DFT-HSE06 gives N on Te's site in Ga2TeS2 (Cc) (remark: further charges may be stable) an acceptor level (0/-1) above E_v of 0.08 eV and an acceptor level (0/-1) below E_c of 2.44 eV. DFT-HSE06 gives N on the S site in monoclinic K₃PaSn₂S₆ (C2/m, No. 12) (Wyckoff site 4i, x = 0.26, y = 0, z = 0.71) an acceptor level (0/-1) above E_v of 0.02 eV and an acceptor level (0/-1) below E_c of 2.04 eV. r²SCAN+rVV10 with HSE06 band edges predicts that Li on the Ge site in alpha-GeS has an acceptor level (0/-1) above E_v of 0.05 eV and an acceptor level (0/-1) below E_c of 1.64 eV. DFT-HSE06 gives a N vacancy in monoclinic Ca₃AlN₃ (P2₁/c, No. 14) (crystallographic site 4e, x/a = 0.34, y/b = 0.07, z/c = 0.68) an acceptor level (0/-1) above E_v of 3.45 eV and an acceptor level (0/-1) below E_c of 0.19 eV. DD-RSH-CAM gives Li on the Mg site in orthorhombic ordered MgTe₀.₇₅S₀.₂₅ (Pmn2₁, No. 31) (at (0.23, 0.68, 0.0) on the 4b Wyckoff position) (remark: further charges may be stable) an acceptor level (0/-1) above E_v of 0.93 eV and an acceptor level (0/-1) below E_c of 3.10 eV. DFT-HSE06 gives La on Ba's site in Ba3Sr3Sb2N2 (P63/mmc) a donor level (+1/0) above E_v of 1.34 eV and a donor level (+1/0) below E_c of 0.00 eV. r²SCAN with HSE06 band edges predicts that Sn on the Sb site in tetragonal Ti₂FePtSb₂ (I4̄2d, No. 122) has an acceptor level (0/-1) above E_v of 0.18 eV and an acceptor level (0/-1) below E_c of 1.41 eV. r²SCAN with HSE06 band edges predicts that O vacancy in Sr2BiV3O11 (P-1) (site 2i at 0.47 0.66 0.41) (remark: further charges may be stable) has a double donor level (+2/+1) above E_v of 2.67 eV and a double donor level (+2/+1) below E_c of 1.37 eV. r²SCAN with HSE06 band edges gives Ge on the B site in beta-B₂O₃ (Cmc2₁, No. 36) (remark: further charges may be stable) a transition level (+1/-1) above E_v of 4.95 eV and a transition level (+1/-1) below E_c of 5.69 eV. r²SCAN with HSE06 band edges predicts that Cr on Zn's site in LaYZn2As2O2 (P4mm) (remark: further charges may be stable) has a donor level (+1/0) above E_v of 0.35 eV, a donor level (+1/0) below E_c of 1.23 eV, an acceptor level (0/-1) above E_v of 0.54 eV and an acceptor level (0/-1) below E_c of 1.03 eV. DD-RSH-CAM gives O vacancy in TmAcWO6 (P312) (remark: further charges may be stable; 4f levels left out) a double donor level (+2/+1) above E_v of 4.51 eV, a double donor level (+2/+1) below E_c of 1.53 eV, a donor level (+1/0) above E_v of 4.78 eV and a donor level (+1/0) below E_c of 1.26 eV. DFT-HSE06 gives Sn vacancy in MgSnSb2 (I-42d) (remark: further charges may be stable) a transition level (+2/0) above E_v of 0.10 eV and a transition level (+2/0) below E_c of 0.93 eV. DFT-HSE06 gives an interstitial H atom in 1:2 ordered perovskite Ba₃MgNb₂O₉ (remark: further charges may be stable) a donor level (+1/0) above E_v of 3.92 eV and a donor level (+1/0) below E_c of 0.36 eV. DFT-HSE06 gives an oxygen divacancy in monoclinic ordered Hf₀.₅Zr₀.₅O₂ (Pc, No. 7) (chemically ordered alloy) a transition level (+4/+2) above E_v of 3.67 eV, a transition level (+4/+2) below E_c of 1.91 eV, a double donor level (+2/+1) above E_v of 3.82 eV, a double donor level (+2/+1) below E_c of 1.76 eV, a donor level (+1/0) above E_v of 3.90 eV and a donor level (+1/0) below E_c of 1.68 eV. r²SCAN with HSE06 band edges predicts that a P vacancy in orthorhombic CdSiAsP (I2₁2₁2₁, No. 24) (remark: further charges may be stable) has a double acceptor level (-1/-2) above E_v of 1.58 eV and a double acceptor level (-1/-2) below E_c of 0.26 eV. DFT-r2SCAN predicts that a defect pair of Mg on the Si site and C on the O site in low quartz (SiO₂) (remark: C_O–Mg_Si(-3) may not be converged) has a triple acceptor level (-2/-3) above E_v of 5.53 eV.